First-principles data

Zn(C₂H₅)₂ adsorbed on the W(110) surface | RPBE//rev-vdW-DF2 (remark: the same calculation in rev-vdW-DF2 missed its lab check on binding energies; some starts fell apart, so it may be short-lived) | harmonic Gibbs free energy of adsorption at 10 Pa and 200 °C 0.71 eV | harmonic Gibbs free energy of adsorption at 10 Pa and 300 °C 0.98 eV | harmonic Gibbs free energy of adsorption at 10 Pa and 400 °C 1.24 eV
reaction Co(CH3N(CH3)CH2CHN(CH3)CH3)Cl* → CoCl* + CH3N(CH3)CH2CHN(CH3)CH3* on Co(0001) | RPBE//rev-vdW-DF2 (remark: an earlier saddle may be higher) | energy barrier for the surface reaction from the adsorbed initial state 0.90 eV
ZnTe, zinc-site magnesium (Mg_Zn), neutral, defect concentration 1 × 10²⁰ cm⁻³ | HSE06 (partly with r2SCAN force constants) + T-matrix and Boltzmann transport (remark: the same calculation in r2SCAN missed its lab check; the change in the bonds probably reaches beyond the atoms calculated) | ⟨τph-def⁻¹⟩ at 0.5 THz (mass difference only) 0.0096 ns⁻¹ | ⟨τph-def⁻¹⟩ at 1 THz (mass difference only) 0.23 ns⁻¹ | ⟨τph-def⁻¹⟩ at 1.5 THz (mass difference only) 2.8 ns⁻¹ | ⟨τph-def⁻¹⟩ at 2 THz (mass difference only) 12 ns⁻¹
amorphous In-Ga-Zn oxide (In:Ga:Zn = 1:3:2), O atom (bonded to 3 Ga at 1.86 to 1.94 Å), defect-free, quenched sample 6 | HSE06 on r2SCAN geometries (remark: such values missed their lab check; a learned potential made the glass) | ¹⁷O QCC (C_Q) 4.80 MHz
one Al adatom on Al(111) with substitutional Bi at x = 0.25 in the first atomic layer | GGA-PBEsol (remark: not checked against measurements; the adatom is metastable, as it's lower once it enters or rearranges the surface; it may sink or react before it hops; the added element's arrangement is assumed) | activation barrier for atomic exchange between the adatom and the surface layer 0.396 eV
gas-phase ion-pair formation e⁻ + MoCpCl(CO) → MoCp(CO)⁺ + Cl⁻ + e⁻ | CCSD(T)//ωB97X-D3(BJ) (remark: not checked against measurements; some of this molecule's thresholds have a large triples correction) | 0 K thermochemical threshold energy 7.44 eV
(0001)-oriented LaF₃ surface, ligand transfer F* + Al(CH3)2(OCH3) → OCH3* + AlF(CH3)2, which hands OCH3 to a top La atom (originally bonded to 9 F), 1.33 nm^2 surface supercell | RPBE//r2SCAN+rVV10 (remark: not checked against measurements; other bonds change too) | ΔE_rxn (separated reactants → separated products) 0.14 eV | reaction energy before product desorption, relative to the separated reactants -0.66 eV | E_des of the gaseous product 0.79 eV
dimerized Si(100) (2×1) fully covered by OH/H pairs, one per dimer, with the OH groups in line along one side of the row, O atom (in a molecule with no bond to the surface; bonded to C; accepting an H bond from O) of intact adsorbed CF3COOH, adsorbate coverage of 0.85 per nm² | r2SCAN on r2SCAN+rVV10 geometries (remark: the surface is metastable, as it has a lower form; at best metastable, as a reacted form is lower; less sure, as electrons probably drifted into a level that the hole pulls down) | O Bader charge (core-hole state, incl. hole charge) -0.69 e | screening electrons gained by the adsorbate with the core hole (Bader count, which overstates charge transfer) 0.10
cyclo[CH₂CH₂CH₂CHCH]* on Al-terminated NiAl(100) | detailed balance with unit sticking on optB88-vdW//rev-vdW-DF2 (remark: the same calculation in rev-vdW-DF2 missed its lab check on binding energies) | log10 k_des (s⁻¹) at 200 °C -2.0 | log10 k_des (s⁻¹) at 300 °C 1.4 | log10 k_des (s⁻¹) at 400 °C 3.8
interstitial C near the interface of Al2O3 on 4H-SiC(0001), 0.7 Å into the amorphous Al2O3 from interface 1, the Si face, (0001), of 4H-SiC against Al2O3, bonded to 1 C + 3 Si at charge +2, bonded to 4 Si at charge -2 | HISS (remark: one site in one model; includes a wider rearrangement of the stack; the defect moves or rebonds away from this site; not converged with the cell's size; its depth differs with its charge; the same calculation in HSE06 missed its lab check) | U_eff (q = 0) 1.07 eV
the reaction Rh(acac)2* + H* → Rh(acac)* + Hacac* on Al/Rh-terminated RhAl(110), Hacac: acetylacetone (enol), acac: acetylacetonate | harmonic transition-state theory on RPBE//rev-vdW-DF2 (remark: the saddle is only one stage's, and another may be higher; a lower path, on which other bonds change too, may exist; the barrier may be far too high, as the path may not begin at the reactant's lowest pose; DFT didn't follow the whole path) | log10 of the forward rate coefficient in s⁻¹ per surface site at 200 °C, for unit coverages of the reactants -0.3 | log10 of the forward rate coefficient in s⁻¹ per surface site at 300 °C, for unit coverages of the reactants 2.2 | log10 of the forward rate coefficient in s⁻¹ per surface site at 400 °C, for unit coverages of the reactants 4.0 | base-10 logarithm of the per-site reverse rate constant in s⁻¹ at 300 °C and unit coverages 2.7
4H-SiC, silicon antisite on the carbon site neighboring a silicon antisite on the carbon site (Si_C–Si_C), 4H polytype, charge +1, spin 1/2, on the hexagonal site of C and the hexagonal site of C, about Cs symmetry, nucleus: Si with 2 C at 1.81 Å and 2 Si at 2.17 Å, 2.17 Å from the atom with the most spin | r2SCAN on HSE06 geometries (remark: the isotropic part lacks core polarization) | A_iso(²⁹Si) -38.0 MHz | axial component b of the ²⁹Si hyperfine tensor (A∥ = a + 2b) -23.1 MHz
amorphous SiO2 with 4.1 OH per nm², etch step (*O)3SiF + Cl2(g) → (*O)2SiClF + *OCl (Cl2 breaking the Si-O back bond), at the Si that starts bonded to F at 1.59, O at 1.60, O at 1.63 and O at 1.63 Å, whose 1.63 Å bond breaks, 1.45 nm² cell | r2SCAN+rVV10 (remark: its electronic state is in doubt; one patch of a glass that a learned potential made; one site of one small amorphous model; the reference surface relaxed to a lower form; the surface is metastable, as it has a lower form) | outward dipole moment of the cell at the TS relative to the unreacted surface 0.19 e Å
(110)-oriented MgF₂ surface, ligand transfer F* + SiCl4 → Cl* + SiFCl3, which hands Cl to a top Mg atom (originally bonded to 5 F), 1.58 nm^2 surface supercell | r2SCAN+rVV10 (remark: this method missed its lab check on barriers) | E(TS) − E(adsorbed state) 0.70 eV | transition-state energy relative to the separated reactants -0.03 eV | Ea,rev (from the adsorbed products) 0.39 eV
B diffusion along the Σ5(310)[001] STGB in fcc Cu | GGA-PBEsol (remark: the same calculation in r2SCAN missed its lab check) | energy difference between substitutional B and the most stable state of B there 0.83 eV | energy of the B interstitial relative to the lowest-energy B configuration there 0.00 eV
ligand-exchange pathway from Ti(CH₃)F₃ + Al(CH₃)₃ to Ti(CH₃)₂F₂ + Al(CH₃)₂F in the gas phase | collision-limit rate theory on PW6B95-D3(BJ)//ωB97X-D3(BJ) (remark: not checked against measurements; no saddle was found, and the real rate may be far lower) | upper limit to log₁₀ k at 100 °C (high-pressure limit, k in cm³ molecule⁻¹ s⁻¹) -9.7 | upper limit to log₁₀ k at 200 °C (high-pressure limit, k in cm³ molecule⁻¹ s⁻¹) -9.6 | upper limit to log₁₀ k at 300 °C (high-pressure limit, k in cm³ molecule⁻¹ s⁻¹) -9.5 | upper limit to log₁₀ k at 400 °C (high-pressure limit, k in cm³ molecule⁻¹ s⁻¹) -9.5